La$_{6}$As$_{2}$P$_{3}$Se (P$\bar{1}$), Va$_{P}^{0}$ (site 1 of 2), 36-atom supercell; DFT (r2SCAN); mean outward shift of the defect site's first shell of neighbours: 0.071 Å; largest shift of a host atom: 0.077 Å